First-principles data

compound & symmetry & system & method & remark & ²⁹Si isotropic hyperfine coupling constant [MHz] & anisotropic part b of the silicon-29 hyperfine interaction (where A∥ = a + 2b) [MHz] \\
\hline
diamond cubic Si & Fd-3m, #227 & interstitial Be (Be_{i}), charge +1, spin 1/2, about D3d symmetry, nucleus: Si with 4 Si at 2.35 to 2.36 Å, 3.56 Å from the atom with the most spin, mean of 2 alike & r2SCAN on HSE06 geometries & the isotropic part lacks core polarization & -49.8 & 0.35 \\
Si2N2O & Cmc2_1, #36 & P-Al pair (PSi–AlSi), charge +1, spin 1/2, about C1 symmetry, nucleus: Si with 1 O at 1.61 Å and 3 N at 1.70 to 1.77 Å, 1.77 Å from the atom with the most spin & r2SCAN on HSE06 geometries & the isotropic part lacks core polarization & 24.4 & -0.31 \\
monoclinic HfO2 & P21/c & Sc on Hf's site next to Si on Hf's site, charge -2, spin 1/2, about C1 symmetry, nucleus: Si with 3 O at 1.66 to 1.68 Å, part of the defect and with the most spin & DD-PBE0 on HSE06 geometries & the isotropic part lacks core polarization & -1623 & -60.8 \\
4H-SiC & P6_3mc, #186 & Si-Cl pair (SiC–ClC), 4H polytype, charge +2, spin 1/2, on the hexagonal site of C and the quasi-cubic site of C, about Cs symmetry, nucleus: Si with 4 C at 1.88 to 1.89 Å and 1 Si at 2.64 Å, 2.64 Å from the atom with the most spin, mean of 2 alike & PBEsol on HSE06 geometries & the isotropic part lacks core polarization & -31.5 & -0.79 \\
β-Si3N4 & P63/m & Hf on Si's site next to Hf on Si's site, charge -1, spin 1/2, about C1 symmetry, nucleus: Si with 4 N at 1.67 to 1.76 Å, 2.99 Å from the atom with the most spin & r2SCAN on HSE06 geometries & the isotropic part lacks core polarization & -12.2 & -0.44 \\
cubic InP & F-43m, #216 & H-Si pair (H_{i}–Si_{In}), charge +1, spin 1/2, about C3v symmetry, nucleus: Si with 1 H at 1.75 Å and 3 P at 2.27 Å, part of the defect, 3.33 Å from the atom with the most spin & r2SCAN on HSE06 geometries & this charge is never the stable one; the isotropic part lacks core polarization & -404 & -43.6 \\
α-quartz SiO2 & - & Li-C pair (Li_{i}–C_{Si}), charge 0, spin 1/2, about C1 symmetry, nucleus: Si with 4 O at 1.61 to 1.64 Å, 2.66 Å from the atom with the most spin & DFT-HSE06 & the isotropic part lacks core polarization & -12.0 & -1.88 \\
HfSiO4 & I4_1/amd, #141 & P-F pair (PSi–FO), charge -1, spin 1/2, about C1 symmetry, nucleus: Si with 4 O at 1.66 to 1.74 Å and 1 P at 2.45 Å, 2.45 Å from the atom with the most spin & PBEsol on HSE06 geometries & this charge is never the stable one; the isotropic part lacks core polarization & -38.2 & -4.15 \\
α-Al2O3 & - & Si-Cl pair (SiAl–ClO), charge -1, spin 1/2, about C1 symmetry, nucleus: Si with 3 O at 1.84 to 2.03 Å, part of the defect and with the most spin & DD-PBE0 on HSE06 geometries & the isotropic part lacks core polarization & -857 & -79.4 \\
zinc blende SiGe & F-43m, #216 & Si-site Pd (PdSi), an ordered alloy, charge +1, spin 1/2, about C3v symmetry, nucleus: Si with 4 Ge at 2.39 to 2.41 Å, 6.19 Å from the atom with the most spin, mean of 3 alike & r2SCAN on HSE06 geometries & sensitive to the k-mesh; the isotropic part lacks core polarization & -23.3 & -4.40 \\
ZrSiO4 & I4_1/amd, #141 & N-F pair (NO–FO), charge -1, spin 1/2, about Cs symmetry, nucleus: Si with 4 O at 1.61 to 1.63 Å, 3.67 Å from the atom with the most spin, mean of 2 alike & PBEsol on HSE06 geometries & this charge is never the stable one; the isotropic part lacks core polarization & -0.63 & -0.73 \\